{"compound": "*CF₃CHO → *CF₃CO + *H over Rh(211)", "method": "harmonic transition-state theory on r2SCAN+rVV10//rev-vdW-DF2", "remark": "the same calculation in rev-vdW-DF2 missed its lab check on barriers; the slab's lower magnetic state isn't used", "log10 k_f(200 °C) in s⁻¹": 11.3, "log10 k_f(300 °C) in s⁻¹": 11.7, "log10 k_f(400 °C) in s⁻¹": 11.9, "300 °C reverse rate constant per site at unit coverages, log10(k/s⁻¹)": 6.7, "log10 of the reactive sticking probability at 300 °C": 0.0}
{"compound": "amorphous multicomponent oxide with In, Ga and Zn cations in a mole ratio of 1:3:6", "system": "Zn atom (neighbours O at 1.84, 1.89 and 1.91 Å; nearest metal Zn at 2.97 Å; 4.65 Å from the defect) at an O vacancy (charge +1; the missing O was bonded to 1 Ga and 3 Zn; nearest metals Zn at 1.8 Å, Ga at 1.8 Å, Zn at 2.4 Å, Zn at 2.7 Å and Zn at 3.3 Å)", "method": "HSE06 on r2SCAN geometries", "remark": "a learned potential made the glass; this form is never the stable one in HSE06", "local s spin magnetization inside the PAW sphere [electrons]": 0.003, "α minus β p-electron population in the atom's PAW sphere [electrons]": 0.004, "d contribution to the atomic spin moment inside the PAW sphere [electrons]": 0.002}